Computed values

Crystal; System; Functional; Remark; Result
amorphous Ga-Zn oxide (Ga:Zn = 5:1); "O atom (bonded to 1 Ga and 2 Zn; 3.58 Å from the defect) at an O vacancy (charge 0; the missing O was bonded to 3 Ga and 1 Zn; nearest metals Ga at 1.4 Å, Ga at 1.8 Å, Zn at 2.6 Å, Ga at 2.8 Å and Ga at 3.5 Å)"; HSE06 on r2SCAN geometries; "such values missed their lab check; a learned potential made the glass; includes a lasting rearrangement of the glass"; C_Q (e²qQ/h) of ¹⁷O 5.22 MHz
amorphous In-Ga-Zn oxide (In:Ga:Zn = 1:4:1); "O atom (bonded to 3 Ga; 3.82 Å from the defect) at an O vacancy holding one H (charge -1; as H on metal; the missing O was bonded to 2 Ga and 1 Zn; nearest metals Ga at 1.3 Å, Ga at 1.7 Å, Zn at 2.1 Å, Ga at 3.0 Å and Ga at 3.5 Å)"; DFT (r2SCAN); "such values missed their lab check; a learned potential made the glass; metals trap two of the electrons, and in HSE06 such forms are almost never as stable as charge +1"; "C_Q (e²qQ/h) of ¹⁷O 6.55 MHz; EFG tensor asymmetry 0.19"
amorphous indium gallium zinc oxide with an atomic ratio of In:Ga:Zn = 2:1:3; "O atom (bonded to 1 Ga and 2 Zn; 2.59 Å from the defect) at interstitial H (charge -1; as a hydroxyl; nearest metals In at 2.5 Å, In at 2.5 Å, Zn at 2.9 Å, In at 2.9 Å and Zn at 3.0 Å)"; LAK on r2SCAN geometries; "such values missed their lab check; a learned potential made the glass; metals trap two of the electrons, and in HSE06 such forms are almost never as stable as charge +1; includes a lasting rearrangement of the glass"; C_Q (e²qQ/h) of ¹⁷O 3.91 MHz
non-crystalline In-Ga oxide of metal composition In:Ga = 1:5; "O atom (bonded to 2 In and 1 Ga; 2.80 Å from the defect) at an O vacancy (charge +2; the missing O was bonded to 2 In and 2 Ga; nearest metals Ga at 1.7 Å, Ga at 2.2 Å, In at 2.5 Å, In at 2.9 Å and Ga at 3.1 Å)"; DFT (r2SCAN); "such values missed their lab check; a learned potential made the glass; includes a lasting rearrangement of the glass"; "C_Q (e²qQ/h) of ¹⁷O 4.54 MHz; EFG tensor asymmetry 0.88"
Ga2O3 in the amorphous phase; "O atom (bonded to 3 Ga; 3.53 Å from the defect) at interstitial H (charge -1; as a hydroxyl; nearest metals Ga at 2.5 Å, Ga at 2.5 Å, Ga at 2.7 Å, Ga at 2.9 Å and Ga at 3.1 Å)"; HSE06 on r2SCAN geometries; "such values missed their lab check; a learned potential made the glass; metals trap two of the electrons"; C_Q (e²qQ/h) of ¹⁷O 4.42 MHz